Calculated properties

* tetragonal ScVSi [No. 129], without spin polarization: r²SCAN+rVV10 formation energy from the elements -0.7 eV per atom
* hexagonal Gd$_{3}$Pd$_{2}$In$_{3}$ [No. 189]: r²SCAN formation energy from the elements -0.8 eV per atom
* hexagonal cadmium telluride: HSE06 with spin-orbit coupling where it matters, averaged at 300 K, over all directions direction-averaged hole mass from HSE06 0.61 m₀; vs measured: CdTe (zincblende, F-43m): hole mass = 0.66 m_e (77 K)
* monoclinic CuHgInTe$_{3}$ [No. 8], neutral missing Cu atom, Cu-rich conditions: r²SCAN defect formation enthalpy ΔH$_{f}$ 0.4 eV
* tetragonal CoRu$_{6}$Al [No. 123]: r²SCAN net magnetic moment μ 0.0 μB per atom
* tetragonal ZrOS [P4/nmm]: r²SCAN+rVV10 calculated E$_{g}$ 1.1 eV
* rhombohedral NiRh$_{3}$Cd$_{2}$(10-11) [No. 166], without spin polarization: r²SCAN surface energy 1.6 J/m2
* monoclinic Cu$_{2}$ZnSiTe$_{2}$S$_{2}$ [No. 5]: r²SCAN+rVV10 G-modulus 32 GPa, E-modulus 84 GPa
* triclinic Bi$_{8}$NiSi$_{7}$O$_{28}$ [No. 1]: r²SCAN cell volume per atom 14 Å³/atom
* tetragonal Cr$_{3}$Pt$_{12}$Al [No. 123]: r²SCAN (remark: the magnetic order is undecided) maximum atomic magnetic moment μ$_{max}$ 3.11 μB, magnetisation μ$_{0M}$ 0.44 T, unsigned degree of spin polarisation at E$_{F}$ 49 %, energy by which FM order is favored over the best competing order 0.0 meV per magnetic atom
* rhombohedral Cu$_{4}$Al$_{3}$(3-2-12) [No. 148]: r²SCAN surface energy 1.2 J/m2
* AuCu3-type ScIn3 [Pm-3m], (111) surface: r²SCAN r2SCAN-calculated energy of nondissociative adsorption of H$_{2}$ -0.28 eV
* triclinic TlBi$_{4}$Cu$_{3}$W$_{8}$O$_{32}$(1-10) [No. 2]: r²SCAN surface energy 0.4 J/m2
* Fe8Al3 [C2/m]: r²SCAN D$_{calc}$ 6.49 g/cm^3, formation energy ΔE$_{cp}$ relative to the most competing phases 33 meV atom⁻¹, cohesive energy per atom 4.54 eV per atom, Fermi-level density of states 0.49 per eV per atom
* monoclinic arsenic telluride [No. 11]: the study of doping limits (r²SCAN+rVV10, against HSE06's band edges) n-type dopability limit below the conduction-band minimum (CBM) 0.28 eV, E$_{pin}$(p-type) − E$_{VBM}$ -0.10 eV
* orthorhombic Ni$_{2}$GaGe$_{3}$(021) [No. 20], without spin polarization: r²SCAN surface energy 1.1 J/m2